GGA-PBEsol gives Sb substituting for As (4-fold site) in Ca2TiRh4As3 (P-4m2) (1 in 9) a DOS near E$_F$ (about ±0.4 eV) of 0.605 states/eV per atom.
r²SCAN predicts that a neutral Fe-on-Ni antisite (site 4 of 5) in Fe3PtNi12 (Pmmm) (32-atom cell) has a DOS near E$_F$ (about ±0.4 eV) of 0.746 states/eV per atom, a spin polarisation near the Fermi level of -61.06 %, a net magnetic moment of the simulation cell (spin only) of 38.66 Bohr magnetons and a largest local magnetic moment (spin contribution) of 3.188 Bohr magnetons.
SCAN gives neutral Vac$_\text{Al}$ (site 1 of 5) in Al$_7$InPAs$_7$ (Cm) (32-atom cell, chemical potentials of the pure elements) (remark: doubtful: it includes the strain energy of another functional's geometry) an E$_{form}$ of 4.31 eV.
EAM (force field) predicts that CuAg$_2$Mg (100) (I4/mmm) (10.0 Å slab) has a surface energy per unit area of 0.88 J/m^2.